Calculated properties

Ba4Hf2Zr2S11O (space group I4/mmm) by DFT-LDA (remark: doubtful: it includes the strain energy of another functional's geometry) → E_mix (ref. Ba2HfZrO6 and Ba2HfZrS6, both P4/mmm) 14.85 meV/atom
Ge2 Si3(001) surface (space group No. 12), 16.1 Å thick hydrogen-passivated film by r²SCAN → centre-to-centre vertical distance between the film's highest and lowest atoms other than hydrogen 15.60 angstrom, minimum interatomic distance excluding H atoms 2.347 angstrom